Calculated properties

Compound; System; Functional; Remark; Result
surface reaction CH₃CH₂OH_ads → CH₃CHOH_ads + H_ads on single-crystal Ir(111); -; harmonic transition-state theory on RPBE//rev-vdW-DF2; -; "decadic logarithm of the forward rate coefficient in s⁻¹ at 200 °C 7.4; decadic logarithm of the forward rate coefficient in s⁻¹ at 300 °C 8.5; decadic logarithm of the forward rate coefficient in s⁻¹ at 400 °C 9.2; log10 of the reverse reaction rate per site in s⁻¹ at unit coverages and 300 °C 8.3; log10 of the reaction probability per gas-surface collision at 300 °C -8.9"
C–N bond scission of adsorbed CN to C* and N* on Mo(321); -; harmonic transition-state theory on rev-vdW-DF2; this method missed its lab check on barriers; "decadic logarithm of the forward rate coefficient in s⁻¹ at 200 °C 1.3; decadic logarithm of the forward rate coefficient in s⁻¹ at 300 °C 3.3; decadic logarithm of the forward rate coefficient in s⁻¹ at 400 °C 4.7; log10 of the reverse reaction rate per site in s⁻¹ at unit coverages and 300 °C 1.4"
the reaction Me-amd* + HI* → HMe-amd* + I* on Rh(111); HMe-amd: N,N'-dimethylacetamidine, Me-amd: N,N'-dimethylacetamidinate; harmonic transition-state theory on r2SCAN+rVV10//rev-vdW-DF2; "the same calculation in rev-vdW-DF2 missed its lab check on barriers; the slab's lower magnetic state isn't used"; "log10 of the forward rate coefficient in s⁻¹ per surface site at 200 °C, for unit coverages of the reactants 10.3; log10 of the forward rate coefficient in s⁻¹ per surface site at 300 °C, for unit coverages of the reactants 10.5; log10 of the forward rate coefficient in s⁻¹ per surface site at 400 °C, for unit coverages of the reactants 10.7; log10 of the reverse reaction rate per site in s⁻¹ at unit coverages and 300 °C -4.5"
CH₂* → CH* + H* on Al/Sc-terminated Al₃Sc(111); -; harmonic transition-state theory on RPBE//rev-vdW-DF2; -; "decadic logarithm of the forward rate coefficient in s⁻¹ at 200 °C 0.6; decadic logarithm of the forward rate coefficient in s⁻¹ at 300 °C 2.8; decadic logarithm of the forward rate coefficient in s⁻¹ at 400 °C 4.4; log10 of the reverse reaction rate per site in s⁻¹ at unit coverages and 300 °C 6.6"
SiHBr₃(a) → SiHBr₂(a) + Br(a) step on the C49-TiSi₂(021) slab terminated by Si (bulk cell with a < c < b); -; harmonic transition-state theory on rev-vdW-DF2; "this method missed its lab check on barriers; the saddle is mainly another motion than the bond's breaking; further bonds break past the saddle"; "decadic logarithm of the forward rate coefficient in s⁻¹ at 200 °C 11.2; decadic logarithm of the forward rate coefficient in s⁻¹ at 300 °C 11.4; decadic logarithm of the forward rate coefficient in s⁻¹ at 400 °C 11.5; log10 of the reverse reaction rate per site in s⁻¹ at unit coverages and 300 °C -1.0; log10 of the reaction probability per gas-surface collision at 300 °C -2.1"
surface reaction CNH₂_ads → CNH_ads + H_ads on single-crystal Ru(101̄1); -; harmonic transition-state theory on optB88-vdW//rev-vdW-DF2; the same calculation in rev-vdW-DF2 missed its lab check on barriers; "decadic logarithm of the forward rate coefficient in s⁻¹ at 200 °C 2.5; decadic logarithm of the forward rate coefficient in s⁻¹ at 300 °C 4.5; decadic logarithm of the forward rate coefficient in s⁻¹ at 400 °C 5.9; log10 of the reverse reaction rate per site in s⁻¹ at unit coverages and 300 °C 1.9"
C₂H₆* → C₂H₅* + H* on N/Ti-terminated TiN(100); -; harmonic transition-state theory on optB88-vdW//rev-vdW-DF2; the same calculation in rev-vdW-DF2 missed its lab check on barriers; "decadic logarithm of the forward rate coefficient in s⁻¹ at 200 °C -3.4; decadic logarithm of the forward rate coefficient in s⁻¹ at 300 °C -0.8; decadic logarithm of the forward rate coefficient in s⁻¹ at 400 °C 1.0; log10 of the reverse reaction rate per site in s⁻¹ at unit coverages and 300 °C 7.4; log10 of the reaction probability per gas-surface collision at 300 °C -12.5"
CH₂CHC(O)CHCHCHC + O → CH₂CHC(O)CHCCHC + OH reaction with all species adsorbed on Ni(111); -; harmonic transition-state theory on optB88-vdW//rev-vdW-DF2; "the same calculation in rev-vdW-DF2 missed its lab check on barriers; close to its periodic image, so may depend on the cell's size"; "log10 of the forward rate coefficient in s⁻¹ per surface site at 200 °C, for unit coverages of the reactants -1.7; log10 of the forward rate coefficient in s⁻¹ per surface site at 300 °C, for unit coverages of the reactants 0.9; log10 of the forward rate coefficient in s⁻¹ per surface site at 400 °C, for unit coverages of the reactants 2.8"